First-principles data

r2SCAN+rVV10 gives Al6BeLi4N4O8Si (space group Pmn21) a density of 2.92 g/cm³, an energy above competing phases of 62 meV/atom and a cohesive energy of 5.79 eV/atom.